## hexagonal GaN, Li<sub>i</sub>-Li<sub>Ga</sub> pair, charge 0, spin 1/2, about Cs symmetry, nucleus: Li with 3 N at 1.96 to 2.05 Å, 1 Li at 2.03 Å and 4 Ga at 2.43 to 2.62 Å, part of the defect, 1.96 Å from the atom with the most spin
DD-PBE0 on HSE06 geometries results
⁷Li isotropic hyperfine coupling constant: 8.65 MHz
⁷Li dipolar hyperfine coupling T (A∥ = a<sub>iso</sub> + 2T): 3.89 MHz
e²qQ/h for ⁷Li: -0.26 MHz
atomic spin population (Voronoi partitioning): 0.026 electrons

## monoclinic ZrO<sub>2</sub>, Li<sub>Zr</sub>, charge -2, spin 1/2, about C1 symmetry, nucleus: Li with 5 O at 1.93 to 2.29 Å, part of the defect, 2.18 Å from the atom with the most spin
PBEsol on HSE06 geometries results
remark: this charge is never the stable one
⁷Li isotropic hyperfine coupling constant: -1.51 MHz
⁷Li dipolar hyperfine coupling T (A∥ = a<sub>iso</sub> + 2T): 1.58 MHz
e²qQ/h for ⁷Li: -0.07 MHz
atomic spin population (Voronoi partitioning): -0.003 electrons

## wurtzite AlN [P63mc], Li on Al's site next to interstitial H, charge +1, spin 1, about Cs symmetry, nucleus: Li with 4 N at 1.90 to 2.16 Å, 1 H at 1.91 Å and 3 Al at 2.50 to 2.54 Å, part of the defect, 2.03 Å from the atom with the most spin
HSE06 results
remark: the ground state is unsure
⁷Li isotropic hyperfine coupling constant: 12.3 MHz
⁷Li dipolar hyperfine coupling T (A∥ = a<sub>iso</sub> + 2T): 2.45 MHz
e²qQ/h for ⁷Li: 0.28 MHz
EFG asymmetry parameter η: 0.65
atomic spin population (Voronoi partitioning): 0.085 electrons
spin-up minus spin-down s occupation in the atom's PAW sphere: 0.002 electrons

## MgO [Fm-3m, No. 225], N<sub>O</sub>-Li<sub>Mg</sub> pair, charge 0, spin 1, about C2v symmetry, nucleus: Li with 5 O at 1.96 to 2.16 Å and 1 N at 2.28 Å, part of the defect, 2.28 Å from the atom with the most spin
HSE06 results
⁷Li isotropic hyperfine coupling constant: -0.08 MHz
⁷Li dipolar hyperfine coupling T (A∥ = a<sub>iso</sub> + 2T): 2.39 MHz
e²qQ/h for ⁷Li: 0.04 MHz
atomic spin population (Voronoi partitioning): 0.017 electrons
net p-electron spin within the atom's projector augmented-wave sphere: 0.001 electrons